Simulation summary

Formula & System & Theory & Remark & Result \\
\hline
pristine Cu(111) & (cyclopentadienyl)tris(dimethylamido)hafnium adsorbed on a full inhibitor layer of butylphosphonic acid (bound by BuPO3H2 → PC4H10O3* + ½ H2; 5.4 per nm²), less one molecule per cell,, 1.48 nm² cell, gas at 10 Pa & transition-state theory on optB88-vdW//r2SCAN+rVV10 & not checked against measurements; the reference layer relaxed to a lower form; with estimated vibrations & log10 θ$_{eq}$ of the intact molecule at 250 °C, neglecting reactions -8.9 \\
amorphous SiO$_2$ film surface with an areal OH density of 4.1/nm² & (2,4-dimethylpentadienyl)(ethylcyclopentadienyl)ruthenium adsorbed on a full inhibitor layer of bis(dimethylamino)dimethylsilane (bound by SiMe2(NMe2)2 + H* → SiC4H12N* + C2H7N; 2.1 per nm²), less one molecule per cell,, 1.45 nm² cell, gas at 10 Pa & transition-state theory on ωB97M-V//r2SCAN+rVV10 & not checked against measurements; one patch of a glass that a learned potential made; the reference layer relaxed to a lower form; the slab has a lower form; with estimated vibrations & log10 θ$_{eq}$ of the intact molecule at 250 °C, neglecting reactions -6.2 \\
pristine Ru(0001) & tetrakis(dimethylamido)hafnium adsorbed on a full inhibitor layer of acetylacetone (enol) (bound by Hacac → C5H7O2* + ½ H2; 2.5 per nm²), less one molecule per cell,, 1.57 nm² cell, gas at 10 Pa & transition-state theory on r2SCAN+rVV10 & not checked against measurements; with estimated vibrations & log10 θ$_{eq}$ of the intact molecule at 250 °C, neglecting reactions -6.0 \\
amorphous Al$_2$O$_3$ film surface with an areal OH density of 7.2/nm² & MoOCl4 adsorbed on a full inhibitor layer of (dimethylamino)trimethylsilane (bound by SiMe3(NMe2) + H* → SiC3H9* + C2H7N; 2.7 per nm²), less one molecule per cell,, 1.11 nm² cell, gas at 10 Pa & transition-state theory on rev-vdW-DF2//r2SCAN+rVV10 & not checked against measurements; one patch of a glass that a learned potential made; the slab has a lower form; with estimated vibrations & log10 θ$_{eq}$ of the intact molecule at 400 °C, neglecting reactions -8.0 \\
wurtzite CoO(0001) with 5.7 bridging OH per nm² (a model of native cobalt oxide) & H2 adsorbed on a full inhibitor layer of acetylacetone (enol) (bound by Hacac + OH* → C5H7O2* + H2O; 2.8 per nm²), 1.40 nm² cell, gas at 10 Pa & transition-state theory on HSE06-D3(BJ)//r2SCAN+rVV10 & r2SCAN+rVV10 missed its lab check on layers' densities and losses & log10 θ$_{eq}$ of the intact molecule at 250 °C, neglecting reactions -8.1 \\
amorphous Si$_3$N$_4$ with 4.3×10¹⁴ cm⁻² NH$_2$ and 4.3×10¹⁴ cm⁻² NH & (cyclopentadienyl)tris(dimethylamido)hafnium adsorbed on a full inhibitor layer of pivalic acid (bound by tBuCOOH + NH2* → C5H9O2* + NH3; 3.4 per nm²), less one molecule per cell,, 1.16 nm² cell, gas at 10 Pa & transition-state theory on optB88-vdW//r2SCAN+rVV10 & not checked against measurements; one patch of a glass that a learned potential made; the slab has a lower form; with estimated vibrations & log10 θ$_{eq}$ of the intact molecule at 250 °C, neglecting reactions -5.1 \\
bare C54-TiSi2(001) & MoCl5 adsorbed on a full inhibitor layer of aniline (bound by aniline → C6H6N* + H*; 4.5 per nm²), 1.57 nm² cell, gas at 10 Pa & transition-state theory on rev-vdW-DF2//r2SCAN+rVV10 & not checked against measurements; the adsorbed precursor is ionized, so this holds only at about one per cell; the slab has a lower form; with estimated vibrations & log10 θ$_{eq}$ of the intact molecule at 400 °C, neglecting reactions -7.8 \\
pristine W(110) & tetrakis(tert-butoxo)hafnium adsorbed on a full inhibitor layer of butanethiol (bound by BuSH → C4H9* + S* + ½ H2; 2.7 per nm²), 1.48 nm² cell, gas at 10 Pa & transition-state theory on optB88-vdW//r2SCAN+rVV10 & not checked against measurements; the inhibitors move aside, over an unknown barrier; with estimated vibrations & log10 θ$_{eq}$ of the intact molecule at 250 °C, neglecting reactions -5.4 \\
hydroxylated m-ZrO$_2$($\bar{1}$11) with 4.5 × 10¹⁴ bridging OH/cm² & bis(ethylcyclopentadienyl)ruthenium adsorbed on a full inhibitor layer of bis(dimethylamino)dimethylsilane (bound by SiMe2(NMe2)2 + H* → SiC4H12N* + C2H7N; 2.3 per nm²), less one molecule per cell,, 1.33 nm² cell, gas at 10 Pa & transition-state theory on HSE06-D3(BJ)//r2SCAN+rVV10 & not checked against measurements; with estimated vibrations & log10 θ$_{eq}$ of the intact molecule at 250 °C, neglecting reactions -2.2 \\
amorphous HfO$_2$ film surface with an areal OH density of 6.7/nm² & pyrrole adsorbed, 1.19 nm² cell, gas at 10 Pa & transition-state theory on r2SCAN+rVV10 & not checked against measurements; one patch of a glass that a learned potential made & log10 θ$_{eq}$ of the intact molecule at 250 °C, neglecting reactions -4.8 \\
(111) face of TiN with a complete fluorine adlayer in the bulk-continuation nitrogen sites & Mo(CO)6 adsorbed, 0.93 nm² cell, gas at 10 Pa & transition-state theory on rev-vdW-DF2//r2SCAN+rVV10 & not checked against measurements & log10 θ$_{eq}$ of the intact molecule at 250 °C, neglecting reactions -10.7 \\
bare WC(0001), ending in W & MoOCl4 adsorbed, 0.88 nm² cell, gas at 10 Pa & transition-state theory on optB88-vdW//r2SCAN+rVV10 & not checked against measurements & log10 θ$_{eq}$ of the intact molecule at 250 °C, neglecting reactions 0.0 \\
amorphous Ta2O5 with 4.7 OH per nm² & H2O adsorbed on a full inhibitor layer of acetylacetone (enol) (bound by Hacac + OH* → C5H7O2* + H2O; 3.1 per nm²), 1.27 nm² cell, gas at 10 Pa & transition-state theory on rev-vdW-DF2//r2SCAN+rVV10 & r2SCAN+rVV10 missed its lab check on layers' densities and losses; one patch of a glass that a learned potential made; the slab has a lower form & log10 θ$_{eq}$ of the intact molecule at 250 °C, neglecting reactions -7.0 \\
amorphous TiO$_2$ film surface with an areal OH density of 4.1/nm² & H2 adsorbed on a full inhibitor layer of ethanol (bound by EtOH + OH* → C2H5O* + H2O; 4.1 per nm²), 1.46 nm² cell, gas at 10 Pa & transition-state theory on ωB97M-V//r2SCAN+rVV10 & r2SCAN+rVV10 missed its lab check on layers' densities and losses; one patch of a glass that a learned potential made & log10 θ$_{eq}$ of the intact molecule at 250 °C, neglecting reactions -7.3 \\
Si(100)-(2×1), with one Cl on each dimer atom & tricarbonyl(2,3-dimethylbutadiene)ruthenium adsorbed, 1.18 nm² cell, gas at 10 Pa & transition-state theory on optB88-vdW//r2SCAN+rVV10 & not checked against measurements & log10 θ$_{eq}$ of the intact molecule at 250 °C, neglecting reactions -8.0 \\
pristine Co(0001) & MoCl5 adsorbed on a full inhibitor layer of acetic acid (bound by AcOH → C2H3O2* + ½ H2; 6.8 per nm²), 1.47 nm² cell, gas at 10 Pa & transition-state theory on optB88-vdW//r2SCAN+rVV10 & not checked against measurements; each molecule is taken to wait as the bound ion; the adsorbed precursor is ionized, so this holds only at about one per cell; with estimated vibrations & log10 θ$_{eq}$ of the intact molecule at 400 °C, neglecting reactions -2.5 \\